First-principles data

## a-HfO2/a-In2O3 stack, O atom (bonded to 1 Al at 1.84 Å, 1 In at 2.11 Å and 1 Hf at 2.14 Å; bonded to the added Al; 1.4 Å into the amorphous In2O3 from the interface) at Al on In's site with added H (charge +1; 3.5 Å into the amorphous In2O3 from the interface) in a stack
HSE results
remark: one small model of the interface; includes a wider rearrangement of the stack
q_IAO(O) in the ground state: -0.82 e

## a-ZrO2/a-Al2O3 stack, O atom (bonded to 3 Zr at 2.02 to 2.28 Å; 4.1 Å from the defect's centre; 5.0 Å into the amorphous ZrO2 from the other interface) at interstitial H (charge -1; 5.2 Å into the amorphous ZrO2 from the interface) in a stack
HSE results
remark: one small model of the interface; includes a wider rearrangement of the stack
q_IAO(O) in the ground state: -0.79 e

## a-Al2O3/a-InGaZnO4 stack, O atom (bonded to 3 Al at 1.78 to 1.84 Å; 2.4 Å from the defect's centre; 5.3 Å into the amorphous Al2O3 from the other interface) at an O vacancy (charge 0; 5.1 Å into the amorphous Al2O3 from the interface) in a stack
HSE results
remark: one small model of the interface
q_IAO(O) in the ground state: -0.88 e

## o-Hf0.5Zr0.5O2(100)/a-Al2O3 heterostructure, O atom (bonded to 1 Al at 1.77 Å, 1 Hf at 2.10 Å and 1 Zr at 2.10 Å; 4.8 Å from the defect's centre; 0.1 Å into the orthorhombic Hf0.5Zr0.5O2 from the interface) at interstitial O (charge -2; 3.4 Å into the amorphous Al2O3 from the interface) in a stack
HSE results
remark: one small model of the interface; the alloy is an ordered stand-in; includes a wider rearrangement of the stack; a lower structure may be missing
q_IAO(O) in the ground state: -0.82 e

## Si(001)/SiO2/Hf0.5Zr0.5O2 stack, O atom (bonded to 1 H at 0.97 Å, 1 Si at 1.70 Å and 1 Zr at 2.22 Å; bonded to the added H; 2.3 Å into the amorphous SiO2 from the SiO2/Hf0.5Zr0.5O2 interface nearest the channel's lower face) at interstitial H (charge +1; 2.8 Å into the amorphous SiO2 from the SiO2/Hf0.5Zr0.5O2 interface nearest the channel's lower face) in a stack
HSE results
remark: one small model of the interface
q_IAO(O) in the ground state: -0.80 e

## Ge(001)–GeO2 interface, O atom (bonded to 1 H at 1.00 Å and 2 Ge at 1.85 to 1.93 Å; bonded to the added H; 1.7 Å into the amorphous GeO2 from the interface) at interstitial H (charge +1; 1.7 Å into the amorphous GeO2 from the interface) in a stack
HSE results
remark: one small model of the interface
q_IAO(O) in the ground state: -0.72 e

## amorphous Al2O3 on amorphous In3GaZn2O8, O atom (bonded to 3 Al at 1.79 to 1.85 Å; 2.5 Å from the defect's centre; 5.3 Å into the amorphous Al2O3 from the other interface) at an O vacancy (charge 0; 5.2 Å into the amorphous Al2O3 from the interface) in a stack
HSE results
remark: one small model of the interface
q_IAO(O) in the ground state: -0.88 e

## SiO2/4H-SiC stack with (0001) and (000-1) interfaces, O atom (bonded to 2 Si at 1.61 to 1.63 Å with an angle of 137°; 4.7 Å from the defect's centre; 5.3 Å into the amorphous SiO2 from the interface at the C face (000-1) of 4H-SiC) at an O vacancy (charge 0; 2.5 Å into the amorphous SiO2 from the interface at the C face (000-1) of 4H-SiC) in a stack
HSE results
remark: one small model of the interface
q_IAO(O) in the ground state: -0.92 e